When trigonal Bi2C40(CO3)3 [P321] is calculated with r2SCAN+rVV10, the magnetic moment per atom is 0.00 Bohr magnetons per atom. We ran r²SCAN on tetragonal EuIr4In2Ge4 (europium iridium indium germanide) [I-42m] and found that its magnetic moment per atom is 0.00 Bohr magnetons per atom. When Sr2FeSbO6 [I4/m] is calculated with r2SCAN+U, the magnetic moment per atom is 0.00 Bohr magnetons per atom. When TlSe-type KInS2 [I4/mcm] is calculated with r2SCAN+rVV10, the magnetic moment per atom is 0.00 Bohr magnetons per atom. When tetragonal NaMgMn2Se4 (sodium magnesium manganese selenide) [I-4] is calculated with r²SCAN, the magnetic moment per atom is 1.12 Bohr magnetons per atom. When rhombohedral K2PdPt3O6 (potassium palladium platinum oxide) [R-3m] is calculated with r2SCAN+rVV10, the magnetic moment per atom is 0.00 Bohr magnetons per atom. When Np2BrCl7 [P1] is calculated with r2SCAN+rVV10, the magnetic moment per atom is 0.60 Bohr magnetons per atom. When CuNi4O5 [I4/m] is calculated with r²SCAN, the magnetic moment per atom is 0.00 Bohr magnetons per atom. We ran r²SCAN on Ba2CePaO6 [C2/m] (remark: the magnetic order is undecided) and found that its magnetic moment per atom is 0.10 Bohr magnetons per atom. When triclinic K2Sb2Si5O16 [P1] is calculated with r²SCAN, the magnetic moment per atom is 0.00 Bohr magnetons per atom. We ran r²SCAN on tetragonal Mn2CoNiAs2 (manganese cobalt nickel arsenide) [P-4m2] and found that its magnetic moment per atom is 1.17 Bohr magnetons per atom. When rhombohedral ZrCl2 (zirconium dichloride) [R-3] is calculated with r2SCAN+D4 (remark: the magnetic order is undecided), the magnetic moment per atom is 0.11 Bohr magnetons per atom. We ran r²SCAN on cubic ordered Sr0.5Ca0.5Al2 [F-43m] and found that its magnetic moment per atom is 0.00 Bohr magnetons per atom. When monoclinic InI3 (indium(III) iodide) [C2/m] is calculated with optB86b-vdW, the magnetic moment per atom is 0.00 Bohr magnetons per atom. We ran r2SCAN+rVV10 on monoclinic TlCa2TaO6 (thallium calcium tantalum oxide) [P21/c] and found that its magnetic moment per atom is 0.00 Bohr magnetons per atom. When monoclinic NaCoCr2O8 (sodium cobalt chromium oxide) [C2/m] is calculated with r²SCAN, the magnetic moment per atom is 0.00 Bohr magnetons per atom. When tetragonal KAlSi2O6 [I41] is calculated with r2SCAN0, the magnetic moment per atom is 0.00 Bohr magnetons per atom. We ran r2SCAN+rVV10 on hexagonal As2S3 (arsenic(III) sulfide) [P63cm] and found that its magnetic moment per atom is 0.00 Bohr magnetons per atom. When rhombohedral CuCo2ScO6 (copper cobalt scandium oxide) [R3] is calculated with r2SCAN+rVV10, the magnetic moment per atom is 0.20 Bohr magnetons per atom. When trigonal Fe4PdP (iron palladium phosphide) [P-3m1] is calculated with r²SCAN, the magnetic moment per atom is 1.85 Bohr magnetons per atom. We ran r²SCAN on Rh2FeSn [Fm-3m] and found that its magnetic moment per atom is 0.00 Bohr magnetons per atom. Experiment gives Rh2FeSn (phase not stated) a saturation moment per atom of 0.925 μB (4 K, in 66 kOe). When tetragonal YbMnSb2 (ytterbium manganese antimonide) [P4/nmm] is calculated with r²SCAN, the magnetic moment per atom is 0.00 Bohr magnetons per atom. When hexagonal AlSe (aluminum monoselenide) [P63/mmc] is calculated with r2SCAN+rVV10, the magnetic moment per atom is 0.00 Bohr magnetons per atom. When orthorhombic RhO(OH) (rhodium oxyhydroxide) [Pna21] is calculated with r2SCAN+D4, the magnetic moment per atom is 0.00 Bohr magnetons per atom. We ran HSE on tetragonal BaPb3Cl4F4 [P4mm] and found that its magnetic moment per atom is 0.00 Bohr magnetons per atom. When NH4MnCl3 [P-43m] is calculated with r2SCAN+rVV10, the magnetic moment per atom is 0.00 Bohr magnetons per atom. When orthorhombic Na5FeO4 (sodium iron oxide) [Pmmn] is calculated with r²SCAN, the magnetic moment per atom is 0.00 Bohr magnetons per atom. We ran r²SCAN on monoclinic LuBiF6 (lutetium bismuth fluoride) [P21/m] and found that its magnetic moment per atom is 0.00 Bohr magnetons per atom. When orthorhombic intermetallic YMnGa [Imma] is calculated with r²SCAN, the magnetic moment per atom is 0.00 Bohr magnetons per atom. We ran r2SCAN+rVV10 on monoclinic Pd2SeSCl2 [Cm] and found that its magnetic moment per atom is 0.00 Bohr magnetons per atom. When monoclinic EuHF3 [P21/m] is calculated with r²SCAN (remark: the magnetic order is undecided), the magnetic moment per atom is 1.40 Bohr magnetons per atom. We ran r2SCAN+D4 on monoclinic SCl4 (sulfur tetrachloride) [P2/c] and found that its magnetic moment per atom is 0.00 Bohr magnetons per atom.